We ran PBE on ordered In$_{0.75}$Ga$_{0.25}$As in Amm2, orthorhombic (under an applied pressure of 8 GPa) and found that its lattice constant a is 4.131 Å, its lattice constant b is 8.274 Å, its lattice parameter c is 11.69 Å, its ρ is 5.934 g cm⁻³, its mean nearest-neighbour distance is 2.489 Å and its shortest In nearest-neighbour distance is 2.543 Å.
We ran PBE on GeSi$_5$ in I$\bar{4}$m2, tetragonal (ε$_{biax}$ = -0.75% in the (001) plane) and found that its lattice constant a is 3.875 Å, its lattice parameter c is 16.64 Å, its ρ is 2.832 g cm⁻³, its mean nearest-neighbour distance is 2.375 Å, its shortest Si nearest-neighbour distance is 2.368 Å and its d$_{max}$ from Si to its first coordination shell is 2.408 Å.
When L12 YPt$_3$ in Pm$\bar{3}$m, cubic is calculated with PBEsol, the lattice constant a is 4.061 Å, the ρ is 16.71 g cm⁻³ and the mean nearest-neighbour distance is 2.872 Å. In the lab, YPt3 (Pm-3m) shows a = 4.075 Å (ordered Cu3Au type).
We ran PBEsol on ordered Hg$_{0.875}$Zn$_{0.125}$Se$_{0.375}$Te$_{0.625}$ in R3m, rhombohedral (ε$_{biax}$ = +0.75% in the (0001) plane) and found that its lattice constant a is 4.506 Å, its lattice parameter c is 87.11 Å, its ρ is 7.624 g cm⁻³, its mean nearest-neighbour distance is 2.709 Å, its shortest Zn nearest-neighbour distance is 2.635 Å and its d$_{max}$ from Zn to its first coordination shell is 2.706 Å.
We ran PBEsol on Pb$_7$SnS$_4$Se$_4$ in Cmmm, orthorhombic (ε$_{biax}$ = -1.5% in the (100) plane) and found that its lattice constant a is 8.551 Å, its lattice constant b is 16.64 Å, its lattice parameter c is 5.920 Å, its ρ is 7.939 g cm⁻³, its mean nearest-neighbour distance is 2.949 Å and its shortest Pb nearest-neighbour distance is 2.960 Å.
When lithium barium gallium phosphide (LiBaGaP$_2$) in I$\bar{4}$m2, tetragonal (-1% uniaxial deformation along [001]) is calculated with PBEsol, the lattice constant a is 3.982 Å, the lattice parameter c is 12.94 Å, the ρ is 4.467 g cm⁻³, the mean nearest-neighbour distance is 2.631 Å, the shortest Ba nearest-neighbour distance is 3.342 Å and the d$_{max}$ from Ba to its first coordination shell is 3.342 Å.
When intermetallic AuZn$_2$Ga$_2$ in Ccc2, orthorhombic (ε$_{biax}$ = -0.5% in the (010) plane) is calculated with PBE, the lattice constant a is 5.127 Å, the lattice constant b is 12.15 Å, the lattice parameter c is 5.795 Å, the ρ is 8.594 g cm⁻³, the mean nearest-neighbour distance is 2.647 Å and the shortest Zn nearest-neighbour distance is 2.627 Å.
We ran PBE+D3(BJ) on W3ReS4Se4 in P3m1 and found that its lattice constant a is 3.205 Å, its lattice parameter c is 24.91 Å, its ρ is 8.855 g cm⁻³ and its mean nearest-neighbour distance is 2.447 Å.